DFT results

isolated slab with 8 metal-atom layers built from bulk ferroelectric Pca21 Hf0.5Zr0.5O2 in the (011) orientation, [001] polar axis, layer-by-layer Hf/Zr ordering, O → 2 Cl exchange on both faces (1 per face per 37 Å²), faces assigned by as-cut polarity
functional: r2SCAN on r2SCAN+rVV10 geometries
remark: not checked against measurements; the film left that phase as it relaxed, and what it became depends on the search; rough, as the bare film leaves this phase
E_sub per substitution of 2 Cl for one O on the pristine slab, using HCl and producing H2O (negative when energetically favoured): -1.578 eV

a free-standing (001) film of 6 cation layers cut from polar orthorhombic (Pca21) HfO2, polar axis c, with 1 × (F⁻ added on the positive face and O replaced by F on the negative face) per 26 Å² cell
functional: PBEsol on r2SCAN+rVV10 geometries
remark: not checked against measurements; rough, as the bare film leaves this phase
per-pair energy of placing charges on the bare film's surfaces by reaction with HF and elimination of H2O (negative means energetically favourable): -1.265 eV

cubic-derived (Fm-3m) ZrO2 (111) film with 5 layers of metal ions and vacuum on both sides, 45 Å² surface cell, 2 H2O added to each of the top and bottom faces
functional: LDA on r2SCAN+rVV10 geometries
remark: the same calculation in r2SCAN+rVV10 missed its lab check; the film left that phase as it relaxed, and what it became depends on the search; the bare film was held to its symmetry
average adsorption energy E_ads per H2O molecule, referenced to the clean slab (negative if favourable): -1.591 eV